formula	space group	functional	result
HgW4S8	R-3m	hybrid DFT (HSE06)	calculated direct band gap 0.12 eV; calculated band-gap energy (incl. SOC) 0.11 eV
Cd6Si2As5Cl5	C2	hybrid DFT (HSE06)	calculated direct band gap 1.76 eV; calculated band-gap energy (incl. SOC) 1.72 eV
ZnSbO3F	Cm	hybrid DFT (HSE06)	calculated direct band gap 2.92 eV; calculated band-gap energy (incl. SOC) 2.80 eV
Sr4PbO5	I4/m	hybrid DFT (HSE06)	calculated direct band gap 3.52 eV; calculated band-gap energy (incl. SOC) 2.87 eV; D_calc 6.16 g/cc; formation energy ΔEcp relative to the most competing phases 32 meV/atom